Computed values

- WO3 (space group Pm-3m): PBEsol+SOC theoretical lowest direct bandgap 1.312 eV [experiment: WO3 (P21/c): smallest direct gap = 3.5 eV (direct optical gap, photoelectrochemical)]
- Sr₂NbTiO₆ (space group P4/mmm): LDA volume 12.0 Å³/atom
- ZrHf₃O₈ (space group Immm), in the unit cell of ZrTi₃O₈: LAK average electron effective mass 0.74 m0
- GeSiO₄ (space group P4̄2₁m), under biaxial strain of +1.2% in the (100) plane: PBEsol average electron effective mass 0.32 m0